[HSE06] SrCuO2 (strontium copper oxide) in No. 63: electronic density of states near the Fermi level (within about 0.4 eV) = 0.130 states/eV per atom
[WC] FePd2Ag intermetallic in No. 123: electronic density of states near the Fermi level (within about 0.4 eV) = 0.706 states/eV per atom, spin polarization near the Fermi level = -51.15 %, highest spin magnetic moment among all atomic sites = 2.943 μ_B, magnetocrystalline anisotropy energy (MAE, easy axis positive) = -0.043 meV/atom, K_u = -0.479 MJ/m³, M_orb for the most magnetic atomic species = 0.076 μ_B
[optB88-vdW] AlGaB2N3Sb in R3m, 1 + 1 superlattice: electronic density of states near the Fermi level (within about 0.4 eV) = 0.096 states/eV per atom
[PBEsol] Co2NiCuAl2In2 in Pm, 2 + 2 superlattice: electronic density of states near the Fermi level (within about 0.4 eV) = 0.500 states/eV per atom, highest spin magnetic moment among all atomic sites = 0.299 μ_B, spin polarization near the Fermi level = 0.89 %
[rSCAN] La2ZrTiSiGe in No. 17, superlattice, 1/1 stacking: electronic density of states near the Fermi level (within about 0.4 eV) = 1.148 states/eV per atom
[WC] A15 Mo3Al: electronic density of states near the Fermi level (within about 0.4 eV) = 0.443 states/eV per atom
[MVS] Zr2Ti2Ag intermetallic in No. 65, superlattice, 1/1 stacking: electronic density of states near the Fermi level (within about 0.4 eV) = 1.011 states/eV per atom
[r2SCAN+SOC] BaCaCuZn4Ge3 in No. 25, superlattice, 1/1 stacking: electronic density of states near the Fermi level (within about 0.4 eV) = 0.311 states/eV per atom